Calculated properties

When Ru₂FePd₅ [I4/mmm, #139] is calculated with PBEsol (remark: not the ground state), the frequency of the lowest Γ-point optical mode (negative values denote imaginary frequencies) is 118.7 cm⁻¹.
We ran vdW-DF-cx on SrZnO2 [P3121] and found that its ΔHf is -2.34 eV atom⁻¹.